Relaxed structures from a DFT study of a Ga vacancy near the interface of pseudomorphic Al0.5Ga0.5N on GaN(0001)

They can include metastable forms and reference structures, such as a clean host or a free molecule. Learned potentials proposed many of the starting structures, and made any amorphous part.

A periodic cell (Al80Ga239N320, net moment 3 μB), relaxed in HSE06:
639
Lattice="12.7344 11.0283 0 -12.7344 11.0283 0 0 0 25.6158" pbc="T T T"
N 0.001 1.84 0.727
N -4.778 4.594 0.682
N -1.591 4.596 0.727
N 1.588 4.595 0.683
N 4.776 4.598 0.726
N -6.37 7.35 0.683
N -3.182 7.353 0.727
N -0.003 7.352 0.682
N 3.185 7.354 0.727
N 6.365 7.352 0.683
N -11.141 10.111 0.727
N -7.962 10.108 0.68
N -4.774 10.11 0.726
N -1.594 10.108 0.683
N 1.593 10.111 0.727
N 4.773 10.109 0.682
N 7.96 10.111 0.727
N 11.14 10.109 0.682
N -9.554 12.866 0.68
N -6.366 12.868 0.714
N -3.185 12.866 0.682
N 0.002 12.868 0.728
N 3.182 12.865 0.683
N 6.369 12.868 0.727
N 9.548 12.865 0.682
N -4.777 15.624 0.682
N -1.589 15.626 0.729
N 1.59 15.623 0.683
N 4.777 15.624 0.727
N -3.181 18.383 0.728
N -0.002 18.38 0.683
N 3.185 18.381 0.727
Ga -3.189 3.673 1.335
Ga 0.004 3.679 1.349
Ga 3.178 3.674 1.333
Ga -4.781 6.43 1.336
Ga -1.587 6.436 1.349
Ga 1.586 6.431 1.335
Ga 4.78 6.437 1.348
Ga -9.546 9.194 1.348
Ga -6.373 9.188 1.333
Ga -3.179 9.193 1.348
Ga -0.005 9.188 1.335
Ga 3.188 9.194 1.349
Ga 6.362 9.188 1.335
Ga 9.555 9.194 1.349
Ga -7.962 11.946 1.329
Ga -1.597 11.945 1.335
Ga 4.77 11.945 1.335
Ga 11.137 11.945 1.335
Ga -11.138 11.951 1.348
Ga -4.773 11.952 1.343
Ga 1.597 11.95 1.349
Ga 7.963 11.95 1.349
Ga -6.363 14.706 1.343
Ga -3.189 14.702 1.334
Ga 0.005 14.708 1.35
Ga 3.179 14.702 1.336
Ga 6.372 14.707 1.349
Ga -4.781 17.46 1.335
Ga -1.587 17.465 1.349
Ga 1.587 17.459 1.336
Ga 4.78 17.464 1.349
Ga -0.005 20.216 1.335
N -3.186 3.675 3.296
N 0.001 3.678 3.304
N 3.181 3.675 3.295
N -4.778 6.432 3.296
N -1.591 6.435 3.304
N 1.589 6.433 3.296
N 4.777 6.435 3.304
N -9.55 9.192 3.303
N -6.37 9.189 3.295
N -3.182 9.191 3.304
N -0.002 9.19 3.296
N 3.185 9.192 3.304
N 6.365 9.19 3.296
N 9.552 9.192 3.304
N -11.141 11.949 3.303
N -7.961 11.947 3.292
N -4.775 11.949 3.3
N -1.594 11.946 3.296
N 1.593 11.949 3.305
N 4.773 11.947 3.296
N 7.96 11.949 3.304
N 11.14 11.947 3.296
N -6.366 14.705 3.3
N -3.186 14.704 3.295
N 0.001 14.706 3.305
N 3.181 14.703 3.296
N 6.368 14.705 3.304
N -4.778 17.461 3.296
N -1.59 17.463 3.305
N 1.589 17.461 3.296
N 4.777 17.462 3.304
N -0.003 20.218 3.296
Ga -0.002 1.838 3.931
Ga -4.775 4.596 3.935
Ga -1.594 4.595 3.932
Ga 1.592 4.596 3.934
Ga 4.774 4.595 3.929
Ga -6.367 7.353 3.934
Ga -3.185 7.352 3.931
Ga 0 7.353 3.935
Ga 3.182 7.352 3.931
Ga 6.367 7.353 3.934
Ga -11.144 10.109 3.931
Ga -7.959 10.111 3.933
Ga -4.777 10.11 3.929
Ga -1.592 10.11 3.935
Ga 1.59 10.109 3.932
Ga 4.776 10.11 3.935
Ga 7.957 10.109 3.932
Ga 11.143 10.11 3.935
Ga -9.55 12.867 3.933
Ga -6.369 12.866 3.929
Ga -3.184 12.867 3.933
Ga -0.002 12.866 3.932
Ga 3.184 12.867 3.935
Ga 6.366 12.866 3.932
Ga 9.551 12.867 3.935
Ga -4.776 15.624 3.933
Ga -1.594 15.623 3.931
Ga 1.592 15.624 3.935
Ga 4.774 15.623 3.932
Ga -3.185 18.38 3.931
Ga 0 18.381 3.935
Ga 3.182 18.38 3.931
N -0.001 1.838 5.891
N -4.776 4.595 5.893
N -1.593 4.595 5.891
N 1.591 4.596 5.892
N 4.774 4.595 5.889
N -6.368 7.352 5.892
N -3.185 7.352 5.891
N -0.001 7.352 5.893
N 3.182 7.352 5.891
N 6.366 7.353 5.892
N -11.144 10.109 5.89
N -7.96 10.11 5.891
N -4.777 10.109 5.889
N -1.593 10.11 5.892
N 1.59 10.109 5.891
N 4.775 10.11 5.893
N 7.957 10.109 5.891
N 11.142 10.11 5.893
N -9.551 12.867 5.891
N -6.369 12.866 5.889
N -3.184 12.867 5.891
N -0.001 12.866 5.891
N 3.183 12.866 5.893
N 6.366 12.866 5.891
N 9.55 12.867 5.893
N -4.776 15.624 5.891
N -1.593 15.623 5.891
N 1.591 15.624 5.893
N 4.774 15.623 5.891
N -3.185 18.381 5.891
N -0.001 18.381 5.893
N 3.182 18.38 5.891
Ga -3.184 3.676 6.525
Ga -0.002 3.676 6.524
Ga 3.183 3.676 6.524
Ga -4.776 6.433 6.525
Ga -1.593 6.433 6.525
Ga 1.591 6.434 6.525
Ga 4.774 6.433 6.524
Ga -9.552 9.19 6.524
Ga -6.368 9.191 6.524
Ga -3.185 9.19 6.524
Ga -0.001 9.191 6.525
Ga 3.182 9.19 6.525
Ga 6.366 9.191 6.525
Ga 9.549 9.19 6.525
Ga -11.144 11.947 6.524
Ga -7.96 11.948 6.523
Ga -4.777 11.947 6.523
Ga -1.593 11.948 6.524
Ga 1.59 11.947 6.525
Ga 4.775 11.947 6.526
Ga 7.957 11.947 6.525
Ga 11.142 11.948 6.525
Ga -6.369 14.704 6.523
Ga -3.185 14.705 6.524
Ga -0.001 14.704 6.524
Ga 3.183 14.704 6.525
Ga 6.366 14.704 6.525
Ga -4.776 17.462 6.524
Ga -1.593 17.461 6.524
Ga 1.591 17.462 6.525
Ga 4.774 17.461 6.524
Ga -0.001 20.219 6.525
N -3.185 3.676 8.483
N -0.002 3.676 8.484
N 3.182 3.676 8.482
N -4.777 6.433 8.482
N -1.594 6.433 8.485
N 1.59 6.434 8.482
N 4.774 6.433 8.484
N -9.553 9.19 8.484
N -6.368 9.19 8.481
N -3.185 9.19 8.484
N -0.001 9.19 8.482
N 3.182 9.19 8.485
N 6.366 9.191 8.483
N 9.549 9.19 8.485
N -11.145 11.947 8.484
N -7.96 11.947 8.481
N -4.777 11.947 8.483
N -1.593 11.947 8.482
N 1.59 11.947 8.485
N 4.774 11.947 8.483
N 7.957 11.947 8.485
N 11.141 11.947 8.483
N -6.369 14.704 8.483
N -3.185 14.705 8.482
N -0.001 14.704 8.484
N 3.182 14.704 8.483
N 6.365 14.704 8.485
N -4.777 17.462 8.482
N -1.593 17.461 8.484
N 1.591 17.461 8.482
N 4.774 17.461 8.484
N -0.001 20.218 8.482
Ga -0.003 1.837 9.117
Ga -4.776 4.595 9.116
Ga -1.595 4.594 9.118
Ga 1.591 4.596 9.114
Ga 4.773 4.595 9.117
Ga -6.368 7.352 9.114
Ga -3.186 7.351 9.118
Ga -0.001 7.353 9.116
Ga 3.181 7.352 9.118
Ga 6.367 7.353 9.115
Ga -11.145 10.108 9.117
Ga -7.96 10.11 9.114
Ga -4.778 10.108 9.117
Ga -1.592 10.11 9.115
Ga 1.589 10.108 9.119
Ga 4.775 10.11 9.116
Ga 7.956 10.108 9.119
Ga 11.142 10.11 9.116
Ga -9.551 12.867 9.114
Ga -6.37 12.866 9.116
Ga -3.184 12.867 9.114
Ga -0.002 12.866 9.118
Ga 3.183 12.867 9.116
Ga 6.365 12.865 9.119
Ga 9.55 12.867 9.116
Ga -4.776 15.624 9.114
Ga -1.594 15.623 9.117
Ga 1.591 15.624 9.116
Ga 4.773 15.622 9.118
Ga -3.186 18.38 9.118
Ga 0 18.381 9.115
Ga 3.181 18.379 9.117
N -0.005 1.837 11.078
N -4.775 4.596 11.073
N -1.597 4.594 11.078
N 1.591 4.597 11.071
N 4.771 4.594 11.077
N -6.367 7.352 11.071
N -3.188 7.35 11.078
N 0 7.354 11.073
N 3.179 7.351 11.078
N 6.368 7.354 11.072
N -11.147 10.107 11.077
N -7.959 10.11 11.071
N -4.779 10.108 11.077
N -1.591 10.11 11.072
N 1.587 10.107 11.079
N 4.776 10.11 11.073
N 7.955 10.107 11.079
N 11.143 10.11 11.073
N -9.551 12.867 11.071
N -6.372 12.865 11.077
N -3.183 12.867 11.071
N -0.004 12.865 11.078
N 3.184 12.867 11.073
N 6.363 12.864 11.079
N 9.551 12.867 11.073
N -4.775 15.625 11.071
N -1.595 15.622 11.077
N 1.593 15.624 11.073
N 4.771 15.621 11.078
N -3.187 18.379 11.078
N 0.001 18.382 11.073
N 3.179 18.378 11.078
Ga -3.188 3.674 11.716
Ga 0 3.677 11.704
Ga 3.178 3.675 11.712
Ga -4.779 6.431 11.715
Ga -1.592 6.434 11.705
Ga 1.587 6.432 11.716
Ga 4.775 6.435 11.703
Ga -9.552 9.19 11.703
Ga -6.371 9.187 11.712
Ga -3.183 9.191 11.703
Ga -0.005 9.189 11.716
Ga 3.183 9.191 11.705
Ga 6.363 9.188 11.716
Ga 9.551 9.191 11.705
Ga -11.143 11.948 11.703
Ga -7.964 11.946 11.713
Ga -4.775 11.948 11.702
Ga -1.595 11.945 11.714
Ga 1.592 11.948 11.705
Ga 4.771 11.945 11.716
Ga 7.959 11.948 11.705
Ga 11.138 11.946 11.716
Ga -6.367 14.705 11.702
Ga -3.186 14.703 11.712
Ga 0 14.705 11.705
Ga 3.18 14.702 11.716
Ga 6.367 14.705 11.705
Ga -4.779 17.461 11.714
Ga -1.591 17.462 11.705
Ga 1.588 17.46 11.715
Ga 4.775 17.462 11.704
Ga -0.004 20.217 11.716
N -3.216 3.658 13.683
N 0.028 3.694 13.659
N 3.149 3.66 13.678
N -4.807 6.415 13.683
N 1.559 6.417 13.683
N -1.563 6.451 13.66
N 4.804 6.452 13.658
N -9.523 9.207 13.657
N -6.399 9.17 13.678
N -3.154 9.207 13.658
N -0.033 9.174 13.684
N 3.212 9.208 13.66
N 6.335 9.172 13.684
N 9.58 9.208 13.66
N -7.992 11.929 13.681
N -1.623 11.93 13.681
N 4.744 11.929 13.684
N 11.11 11.93 13.683
N -11.115 11.964 13.657
N -4.747 11.965 13.658
N 1.621 11.965 13.66
N 7.988 11.964 13.66
N -6.338 14.722 13.658
N -3.213 14.688 13.678
N 0.03 14.722 13.659
N 3.152 14.686 13.683
N 6.396 14.721 13.66
N -4.807 17.445 13.681
N 1.56 17.443 13.683
N -1.562 17.479 13.659
N 4.804 17.478 13.659
N -0.031 20.201 13.684
Ga 0 1.84 14.277
Al -4.778 4.594 14.264
Ga -1.592 4.597 14.278
Al 1.587 4.595 14.264
Ga 4.773 4.598 14.272
Al -6.37 7.35 14.263
Ga -3.183 7.354 14.278
Al -0.004 7.352 14.265
Ga 3.184 7.354 14.278
Al 6.365 7.35 14.266
Ga -11.141 10.111 14.278
Al -7.962 10.105 14.259
Ga -4.775 10.108 14.272
Al -1.596 10.11 14.266
Ga 1.592 10.111 14.278
Al 4.773 10.108 14.265
Ga 7.96 10.11 14.278
Al 11.14 10.108 14.265
Al -9.556 12.867 14.259
Ga -6.368 12.867 14.271
Al -3.184 12.868 14.259
Ga 0.001 12.868 14.278
Al 3.181 12.865 14.265
Ga 6.368 12.867 14.278
Al 9.548 12.865 14.264
Al -4.775 15.624 14.259
Ga -1.59 15.625 14.278
Al 1.59 15.622 14.264
Ga 4.776 15.624 14.278
Ga -3.182 18.382 14.278
Al -0.002 18.38 14.264
Ga 3.185 18.381 14.277
N 0.026 1.856 16.235
N -4.809 4.575 16.161
N -1.566 4.612 16.236
N 1.555 4.578 16.16
N 4.798 4.61 16.227
N -6.401 7.331 16.16
N -0.036 7.335 16.161
N 6.334 7.33 16.163
N -3.158 7.37 16.236
N 3.211 7.368 16.237
N -11.113 10.127 16.237
N -7.991 10.086 16.152
N -4.753 10.123 16.227
N -1.629 10.094 16.163
N 1.618 10.126 16.237
N 4.742 10.089 16.162
N 7.986 10.124 16.237
N 11.11 10.091 16.161
N 3.151 12.847 16.161
N 9.516 12.847 16.161
N -9.588 12.852 16.152
N -6.344 12.881 16.239
N -3.216 12.853 16.152
N 0.028 12.883 16.236
N 6.395 12.882 16.236
N -4.804 15.603 16.152
N -1.562 15.641 16.236
N 1.56 15.604 16.16
N 4.803 15.638 16.236
N -3.155 18.397 16.236
N -0.032 18.363 16.161
N 3.212 18.396 16.235
Ga -3.195 3.67 16.804
Al 0.002 3.68 16.799
Ga 3.171 3.672 16.8
Ga -4.786 6.427 16.804
Al -1.589 6.437 16.8
Ga 1.58 6.43 16.804
Al 4.779 6.432 16.802
Al -9.544 9.193 16.799
Ga -6.378 9.184 16.8
Al -3.184 9.196 16.802
Ga -0.013 9.187 16.806
Al 3.187 9.193 16.8
Ga 6.357 9.182 16.806
Al 9.556 9.193 16.8
Ga -7.964 11.946 16.787
Ga -1.606 11.946 16.807
Ga 4.765 11.94 16.805
Al 7.962 11.949 16.8
Ga 11.132 11.942 16.803
Al -11.138 11.953 16.799
Al -4.777 11.954 16.782
Al 1.596 11.95 16.8
Al -6.363 14.702 16.782
Ga -3.193 14.7 16.804
Al 0.006 14.708 16.8
Ga 3.174 14.698 16.804
Al 6.371 14.706 16.8
Ga -4.784 17.452 16.807
Al -1.586 17.466 16.8
Ga 1.582 17.455 16.804
Al 4.779 17.462 16.8
Ga -0.009 20.214 16.805
N -4.57 11.873 18.646
N -6.33 14.923 18.645
N 0.028 3.698 18.695
N -1.559 6.452 18.695
N 4.8 6.459 18.698
N -9.526 9.191 18.696
N -3.15 9.201 18.698
N 3.215 9.213 18.695
N 9.586 9.215 18.695
N -8.198 11.81 18.7
N -11.13 11.97 18.696
N 1.63 11.967 18.695
N 7.991 11.966 18.695
N 0.039 14.725 18.695
N 6.401 14.721 18.695
N -1.553 17.486 18.695
N 4.808 17.475 18.695
N -3.217 3.656 18.764
N 3.138 3.666 18.763
N -4.807 6.409 18.764
N 1.555 6.42 18.764
N -6.4 9.158 18.763
N -0.035 9.175 18.765
N 6.335 9.171 18.765
N -1.609 11.935 18.767
N 4.744 11.928 18.764
N 11.104 11.93 18.763
N -3.201 14.695 18.766
N 3.153 14.684 18.765
N 1.558 17.438 18.764
N -4.795 17.455 18.767
N -0.032 20.202 18.765
Ga -0.008 1.847 19.336
Al -4.782 4.588 19.334
Ga -1.588 4.601 19.334
Al 1.575 4.6 19.334
Al -6.372 7.337 19.334
Al 6.362 7.346 19.333
Ga -3.176 7.351 19.335
Al -0.01 7.352 19.333
Ga 3.186 7.363 19.335
Ga -11.134 10.115 19.334
Al -1.602 10.11 19.333
Ga 1.598 10.116 19.334
Al 4.769 10.105 19.333
Ga 7.966 10.113 19.334
Al 11.137 10.109 19.333
Ga 0.019 12.874 19.336
Al 3.18 12.862 19.334
Ga 6.375 12.869 19.334
Al 9.54 12.862 19.333
Ga -1.572 15.636 19.336
Al 1.588 15.618 19.334
Ga 4.784 15.624 19.335
Ga -3.168 18.394 19.335
Al -0.003 18.38 19.334
Ga 3.187 18.371 19.336
Ga 4.758 4.6 19.351
Al -7.964 10.057 19.351
Ga -4.781 10.095 19.351
Al -9.599 12.89 19.351
Al -3.163 12.888 19.355
Al -4.746 15.633 19.355
N -4.811 4.573 21.227
N 1.553 4.578 21.227
N -6.402 7.329 21.227
N -0.037 7.333 21.227
N 6.332 7.333 21.227
N -7.995 10.076 21.232
N -1.628 10.09 21.227
N 4.74 10.089 21.226
N 11.108 10.091 21.227
N 3.15 12.846 21.227
N 9.514 12.846 21.227
N -9.598 12.853 21.232
N -3.205 12.853 21.236
N -4.799 15.613 21.236
N 1.559 15.603 21.227
N -0.033 18.362 21.227
N 0.025 1.857 21.297
N -1.563 4.612 21.296
N 4.796 4.622 21.302
N -3.153 7.366 21.297
N 3.21 7.374 21.297
N -11.112 10.128 21.296
N -4.744 10.115 21.302
N 1.621 10.129 21.296
N 7.989 10.127 21.296
N 0.036 12.886 21.298
N 6.397 12.883 21.296
N -1.557 15.644 21.299
N 4.806 15.639 21.296
N -3.149 18.403 21.298
N 3.213 18.394 21.297
N -6.338 12.884 21.457
Ga -7.982 11.935 21.84
Ga -3.195 3.67 21.865
Al 0.002 3.681 21.867
Ga 3.169 3.675 21.874
Ga -4.785 6.425 21.866
Al -1.587 6.435 21.867
Ga 1.579 6.43 21.866
Al 4.777 6.444 21.868
Al -9.55 9.188 21.869
Ga -6.376 9.18 21.874
Al -3.175 9.188 21.868
Ga -0.01 9.185 21.864
Al 3.187 9.196 21.866
Ga 6.357 9.186 21.864
Al 9.557 9.197 21.867
Al -4.751 11.939 21.852
Ga -1.593 11.941 21.869
Ga 4.766 11.941 21.865
Ga 11.129 11.943 21.866
Al -11.145 11.95 21.869
Al 1.6 11.951 21.867
Al 7.963 11.95 21.866
Al -6.362 14.731 21.852
Ga -3.188 14.703 21.876
Al 0.008 14.708 21.868
Ga 3.174 14.698 21.865
Al 6.372 14.706 21.866
Ga -4.782 17.465 21.868
Al -1.584 17.467 21.868
Ga 1.581 17.454 21.866
Al 4.781 17.462 21.867
Ga -0.01 20.214 21.864
N -3.218 3.657 23.824
N 0.034 3.697 23.762
N 3.148 3.659 23.828
N -4.809 6.413 23.824
N 1.557 6.415 23.824
N -1.557 6.453 23.762
N 4.809 6.458 23.762
N -9.518 9.208 23.763
N -6.401 9.169 23.828
N -3.146 9.208 23.762
N -0.033 9.171 23.823
N 3.218 9.212 23.762
N 6.333 9.172 23.823
N 9.586 9.213 23.762
N -8 11.924 23.817
N -1.622 11.928 23.826
N 4.742 11.928 23.823
N 11.107 11.929 23.824
N -11.111 11.968 23.762
N -4.731 11.963 23.759
N 1.628 11.968 23.762
N 7.994 11.968 23.761
N -6.332 14.736 23.759
N -3.215 14.687 23.83
N 0.036 14.725 23.763
N 3.15 14.685 23.824
N 6.402 14.724 23.762
N -4.808 17.447 23.826
N 1.558 17.441 23.825
N -1.556 17.483 23.763
N 4.81 17.481 23.762
N -0.034 20.2 23.823
Ga 0.003 1.842 24.392
Al -4.779 4.593 24.399
Ga -1.587 4.598 24.391
Al 1.586 4.595 24.401
Ga 4.78 4.602 24.39
Al -6.371 7.348 24.401
Ga -3.178 7.354 24.391
Al -0.004 7.351 24.399
Ga 3.188 7.358 24.391
Al 6.363 7.353 24.4
Ga -11.138 10.113 24.391
Al -7.964 10.107 24.397
Ga -4.768 10.111 24.39
Al -1.595 10.107 24.4
Ga 1.597 10.113 24.391
Al 4.772 10.108 24.399
Ga 7.964 10.113 24.39
Al 11.139 10.108 24.399
Al -9.556 12.864 24.397
Ga -6.362 12.87 24.368
Al -3.184 12.865 24.399
Ga 0.008 12.87 24.392
Al 3.181 12.865 24.4
Ga 6.372 12.869 24.39
Al 9.546 12.865 24.399
Al -4.778 15.625 24.399
Ga -1.584 15.629 24.393
Al 1.589 15.621 24.4
Ga 4.781 15.626 24.391
Ga -3.177 18.386 24.392
Al -0.003 18.379 24.4
Ga 3.189 18.382 24.392
